Calculated properties

gaseous HfF(NMe2), name: (dimethylamido)fluorohafnium by G0W0@ωB97X-D3(BJ)//ωB97X-D3(BJ) (remark: not checked against measurements) → binding energy of occupied level 1, counted from the highest, with levels of like energy grouped 6.6 eV, binding energy of occupied level 2, counted from the highest, with levels of like energy grouped 9.3 eV, binding energy of occupied level 3, counted from the highest, with levels of like energy grouped 12.0 eV, binding energy of occupied level 4, counted from the highest, with levels of like energy grouped 13.7 eV, binding energy of occupied level 5, counted from the highest, with levels of like energy grouped 14.4 eV, binding energy of occupied level 6, counted from the highest, with levels of like energy grouped 14.5 eV
gaseous HNEt2, name: diethylamine by G0W0@ωB97X-D3(BJ)//ωB97X-D3(BJ) → binding energy of occupied level 1, counted from the highest, with levels of like energy grouped 8.9 eV, binding energy of occupied level 2, counted from the highest, with levels of like energy grouped 12.3 eV, binding energy of occupied level 3, counted from the highest, with levels of like energy grouped 12.3 eV, binding energy of occupied level 4, counted from the highest, with levels of like energy grouped 12.6 eV, binding energy of occupied level 5, counted from the highest, with levels of like energy grouped 13.1 eV, binding energy of occupied level 6, counted from the highest, with levels of like energy grouped 13.4 eV
gaseous InH3(OMe2), name: (dimethyl ether)trihydridoindium by G0W0@ωB97X-D3(BJ)//ωB97X-D3(BJ) → binding energy of occupied level 1, counted from the highest, with levels of like energy grouped 9.9 eV
gaseous SnCl2(NEt2), name: dichloro(diethylamido)tin by G0W0@ωB97X-D3(BJ)//ωB97X-D3(BJ) (remark: not checked against measurements) → binding energy of occupied level 1, counted from the highest, with levels of like energy grouped 8.8 eV, binding energy of occupied level 2, counted from the highest, with levels of like energy grouped 10.4 eV, binding energy of occupied level 3, counted from the highest, with levels of like energy grouped 10.4 eV, binding energy of occupied level 4, counted from the highest, with levels of like energy grouped 10.7 eV, binding energy of occupied level 5, counted from the highest, with levels of like energy grouped 11.2 eV, binding energy of occupied level 6, counted from the highest, with levels of like energy grouped 11.2 eV
gaseous WOF4, name: tetrafluorooxotungsten by G0W0@ωB97X-D3(BJ)//ωB97X-D3(BJ) (remark: not checked against measurements) → binding energy of occupied level 1, counted from the highest, with levels of like energy grouped 14.4 eV, binding energy of occupied level 2, counted from the highest, with levels of like energy grouped 15.1 eV, binding energy of occupied level 3, counted from the highest, with levels of like energy grouped 15.2 eV, binding energy of occupied level 4, counted from the highest, with levels of like energy grouped 15.9 eV, binding energy of occupied level 5, counted from the highest, with levels of like energy grouped 16.4 eV, binding energy of occupied level 6, counted from the highest, with levels of like energy grouped 17.1 eV
gaseous NbF4(NCO), name: tetrafluoro(isocyanato)niobium by G0W0@ωB97X-D3(BJ)//ωB97X-D3(BJ) (remark: not checked against measurements) → binding energy of occupied level 1, counted from the highest, with levels of like energy grouped 12.5 eV, binding energy of occupied level 2, counted from the highest, with levels of like energy grouped 14.7 eV, binding energy of occupied level 3, counted from the highest, with levels of like energy grouped 15.1 eV, binding energy of occupied level 4, counted from the highest, with levels of like energy grouped 15.4 eV, binding energy of occupied level 5, counted from the highest, with levels of like energy grouped 15.9 eV, binding energy of occupied level 6, counted from the highest, with levels of like energy grouped 16.7 eV
gaseous RuBr2(CO)2, name: dibromodicarbonylruthenium by G0W0@ωB97X-D3(BJ)//ωB97X-D3(BJ) (remark: not checked against measurements) → binding energy of occupied level 1, counted from the highest, with levels of like energy grouped 9.3 eV, binding energy of occupied level 2, counted from the highest, with levels of like energy grouped 10.8 eV, binding energy of occupied level 3, counted from the highest, with levels of like energy grouped 10.9 eV, binding energy of occupied level 4, counted from the highest, with levels of like energy grouped 11.9 eV, binding energy of occupied level 5, counted from the highest, with levels of like energy grouped 12.2 eV, binding energy of occupied level 6, counted from the highest, with levels of like energy grouped 12.4 eV
gaseous WCl5(OH), name: pentachloro(hydroxo)tungsten by G0W0@ωB97X-D3(BJ)//ωB97X-D3(BJ) (remark: not checked against measurements) → binding energy of occupied level 1, counted from the highest, with levels of like energy grouped 11.1 eV, binding energy of occupied level 2, counted from the highest, with levels of like energy grouped 11.7 eV, binding energy of occupied level 3, counted from the highest, with levels of like energy grouped 12.0 eV, binding energy of occupied level 4, counted from the highest, with levels of like energy grouped 12.2 eV, binding energy of occupied level 5, counted from the highest, with levels of like energy grouped 12.6 eV, binding energy of occupied level 6, counted from the highest, with levels of like energy grouped 13.5 eV